DFT (r2SCAN) predicts that an O atom (bonded to 3 In; 3.97 Å from the defect) at interstitial H (charge +1; as a hydroxyl; nearest metals In at 2.6 Å, In at 2.6 Å, In at 2.6 Å, In at 2.7 Å and In at 2.8 Å) in In2O3 with an amorphous structure (remark: such values missed their lab check; a learned potential made the glass; the sign means little, as η is near 1) has a ¹⁷O QCC (C_Q) of 3.48 MHz and an electric-field-gradient (EFG) asymmetry η of 0.94.